Simulation summary

wurtzite BeO (P63mc), B on Be's site next to a vacancy of O, charge +1 by DFT (r2SCAN) (remark: such values missed their lab check, which had only other elements; functionals differ on Be's initial-state shifts) -> average change in beryllium 1s binding energy from its perfect-crystal value for 3 atoms 2.1 Å from the defect center (initial-state approximation) 0.96 eV, average change in beryllium 1s binding energy from its perfect-crystal value for 2 atoms 3.4 Å from the defect center (initial-state approximation) 0.76 eV